RPBE//r2SCAN+rVV10 gives the reaction AsH3(g) → AsH2* + H* (dissociative adsorption; AsH2 goes to the Al rest atom and H to the Al adatom) at an adatom and the nearest rest atom (bare Al and bare Al) on clean 2×2-reconstructed AlN(0001) with aluminum adatoms (in-plane supercell area of 1.00 nm²) (remark: r2SCAN+rVV10 missed its lab check on barriers; one fragment hasn't reached its own site; other bonds change too) a reverse barrier of 1.49 eV.

RPBE//r2SCAN+rVV10 gives the ligand transfer Cl* + Hdmae → dmae* + HCl (dmae = 2-dimethylaminoethoxide), which hands dmae to a top Hf atom (originally bonded to 4 O and 3 Cl) on HfO2(-111) (monoclinic, chlorinated surface, 9.2 Cl/nm²) (surface area of 1.31 nm² per cell) (remark: r2SCAN+rVV10 missed its lab check on barriers; a far lower form of the product probably exists; a lower path may exist; includes the strain of a crowded layer) an activation energy of the reverse reaction, measured from the adsorbed products of 0.69 eV.

r2SCAN+rVV10 gives a near-interface Si dangling bond with two Si and one Ge back-bonds at SiO2 on Si-strained Si0.5Ge0.5(001) (0.8 Å into the Si0.5Ge0.5 from interface 2, total charge 0, reaction: Si-H + HF → Si-F + H2) (remark: one path at one site in one model; not checked against measurements) a reverse barrier of 1.73 eV.

r2SCAN+rVV10 gives a near-interface Si dangling bond backed by three Si, SiO2 on Si(001), model 3 (0.8 Å into the Si from interface 2, total charge 0, reaction: Si• + HCl → Si-Cl + H) (remark: one path at one site in one model; the released atom ends up bonded, not free; may include a change elsewhere in the stack; not checked against measurements) a reverse barrier of 1.08 eV.